Calculated properties

SevenNet-l3i5 (machine-learned potential) run on NiCo3RuSi10 (Imm2), (001) biaxial strain, ε = +1% (remark: doubtful: it relaxed to a cell whose proportions differ from the given one's by over 8%) finished: energy relative to the unstrained cell = 0.731 meV/atom, mean in-plane stress, positive in tension = 0.864 GPa
DFT (PBEsol) run on MoW2S6, freestanding sheet, +2.4% uniaxial strain along the shortest lattice vector finished: energy relative to the unstrained cell = 6.565 meV/atom, uniaxial stress, positive in tension = 3.102 N/m
AM05 run on NbScC2 (R-3m), (0001) biaxial strain, ε = +1% (remark: doubtful: it includes the strain energy of another functional's geometry) finished: energy relative to the unstrained cell = 8.480 meV/atom
SevenNet-l3i5 (machine-learned potential) run on RuMoSr2Ba2O8 (Amm2), +2% (001) biaxial strain, out-of-plane dimension fixed finished: energy relative to the unstrained cell = 10.14 meV/atom, mean in-plane stress, positive in tension = 4.980 GPa